| Formula | Space group | System | Functional | Remark | Result |
|---|---|---|---|---|---|
| ScGeTaO₆ | P4₂nm | Pb_Sc center, 1/4 substitution | r2SCAN | doubtful | total magnetization of the cell 0.500 Bohr magnetons; maximum site-projected spin moment 0.103 Bohr magnetons |
| InAl₂BN₄ | P-42m | - | HSE06 | - | lattice parameter along the a axis 4.367 angstrom; lattice parameter c 4.265 angstrom |
| Fe10CoPd | C2/m | - | PBEsol | doubtful: two programs disagree under PBEsol | DOS within ~0.4 eV of E_F 0.854 states/eV per atom |
| Ag₂CdSiTe₄ | Fmm2 | - | r2SCAN | - | volume per atom 31.5 Å^3/atom |
| LaYGaAl | F-43m | Zn_Al center, 1/16 substitution | PBEsol | - | ΔE_sub 0.10 eV |
| Pb₄Sn₃Se₂Te₅ | Cm | neutral Vac_Te center (site 3 of 5), supercell of 42 atoms | PBEsol | - | mean outward displacement of first-shell atoms from the defect site -0.142 angstrom; largest host-atom relaxation distance 0.409 angstrom |
| Y₆CoBi₂ | P-62m | - | PBEsol+DMFT | - | largest lasting magnetic moment of any d shell in the paramagnetic regime 0.232 Bohr magnetons; largest instantaneous d-shell moment m_inst 1.494 Bohr magnetons; quasiparticle mass renormalization 1.070 |
| ScVAu₄ | P4/mmm | - | PBEsol | - | volume per atom 16.8 Å^3/atom |
| TiNbSb | P4/nmm | (100) surface plane, d_slab = 8.8 Å | HSE06 | - | calculated electronic band gap 0.00 eV |
| Y₄SiSeS₂ | P2/m | neutral Vac_S center (site 2 of 2), supercell of 32 atoms | r2SCAN+SOC | - | DOS within ~0.4 eV of E_F 0.337 states/eV per atom |
| In4Al2N3P3 | Cm | neutral In vacancy (next to 3 N and 1 P), 36-atom cell | r2SCAN | - | mean outward displacement of first-shell atoms from the defect site 0.274 angstrom; largest host-atom relaxation distance 0.493 angstrom |
| Na₂CdSTe | P3m1 | N_S center, dopant: N, 16.7% | r2SCAN+rVV10 | - | total magnetization of the cell 1 Bohr magnetons; maximum site-projected spin moment 0.794 Bohr magnetons |
| ordered Ga₀.₈₇₅Al₀.₁₂₅P | Pm | neutral Vac_Ga center (site 1 of 5), 32-atom host supercell, chemical potentials taken from the elemental phases | r2SCAN+rVV10 | doubtful: it includes the strain energy of another functional's geometry | defect formation energy 4.84 eV |
| Au₁₂Ag₃Zn | P4/mmm | neutral Vac_Ag center (site 1 of 2), supercell of 32 atoms | PBEsol | - | DOS within ~0.4 eV of E_F 0.287 states/eV per atom |
| MgHfBi | P4/nmm | - | PET-OMat-S (machine-learned potential) | - | E_f -0.20 eV/atom |
| CdI2 | P-3m1 | Cl substituting for I (site 2 of 5), 1 in 30 | rVV10 | - | ΔE_sub -0.44 eV |
| KNa₂P | Pmmn | (010) surface plane, d_slab = 16.0 Å | HSE06 | - | conduction band minimum below the vacuum level 1.97 eV |
| K₂AgCoH₆ | P-3m1 | (11-20) surface plane, d_slab = 11.2 Å | optB88-vdW | doubtful: it includes the strain energy of another functional's geometry | surface energy per unit area 0.47 J/m² |
| ordered Ba₀.₂₅Ca₀.₇₅Se | P4/mmm | (110) surface plane, d_slab = 12.2 Å | PBEsol | - | surface energy per unit area 0.31 J/m² |
| Sr₂RuCuO₆ | R3 | - | PBEsol | - | density 6.069 g cm⁻³; ⟨d_NN⟩ 2.037 angstrom; lattice parameter along the a axis 5.565 angstrom; lattice parameter c 13.34 angstrom; mean separation ⟨d⟩ between strontium and its 6 closest neighbors 2.570 angstrom |
| MnNiSe₂ | P-3m1 | - | HSE06 | doubtful | magnetic moment 0.75 μB/atom |
| CdZn₂STe₂ | P3m1 | - | PBEsol | - | E_f -0.49 eV/atom |
| Mo2SSe2Te | Pmn21 | - | MS-B86bl | - | calculated maximum gap around the Fermi energy 0.504 eV; calculated occupied-unoccupied gap 0.504 eV |
| Sr₅Ga₂Sn | Fmmm | neutral Vac_Ga center, supercell of 32 atoms | PBEsol | - | DOS within ~0.4 eV of E_F 0.827 states/eV per atom |